Formula, System, Method, Remark, "ΔBE of Pt 4f (reference: mean line inside the electrode, defect absent) [eV]", Initial-state part of ΔEB(Pt 4f) w.r.t. the mean EB of interior electrode sites with the defect absent [eV], "Pt 4f BE shift due to core-hole screening, relative to the mean line inside the electrode with the defect absent [eV]"
monoclinic HfO2(010) between Pt(111) electrodes, Pt atom (bonded to 1 H at 1.76 Å and 9 Pt at 2.73 to 2.86 Å; bonded to the added H; 2.0 Å into the electrode from the electrode's outer plane) at interstitial H (3.8 Å into the electrode from the electrode's outer plane) in a stack, PBEsol ΔSCF on r²SCAN geometries, atoms' shifts narrowly missed their lab check; one small model of the interface; a lower structure may be missing, -0.01, -0.16, 0.15